Q: What does RPBE//r²SCAN+rVV10 give for the reaction Zr(SCH3)2* + 2 F* → Zr vacancy + ZrF2(SCH3)2(g) at a top Zr atom (originally bonded to 6 F; already out on the surface, 6.4 Å from its lattice site) on F-terminated m-ZrO2(-111) (18.0 F nm⁻²) (on a reconstructed surface, cell area 1.33 nm²) (remark: not checked against measurements; a state may be metastable; includes a rearrangement of the surface; the surface has many rebuilt forms, and lower ones may exist; the surface is metastable, as it has a lower form)?
A: The desorption energy of the etch product is 0.58 eV.

Q: What does HSE06-D3(BJ)//r²SCAN+rVV10 give for the reaction Al(PMe3)2* + 3 F* → Al vacancy + AlF3(PMe3)2(g) at a top Al atom (originally bonded to 5 F) on α-AlF3(11-20) (1.39 nm² cell) (remark: not checked against measurements; a state may be metastable)?
A: The desorption energy of the etch product is 3.54 eV.